Simulation summary

Formula, Symmetry, Theory, E_form [eV per atom]
Ti₂MnFe, "Fm-3m, No. 225", r²SCAN, -0.15
Cs2CoSiO4, Cmc21, r²SCAN+U, -2.26
YHTe, "P6₃/mmc, No. 194", GGA-PBE, -1.12
La2NBr3, Ibam, r²SCAN+rVV10, -2.23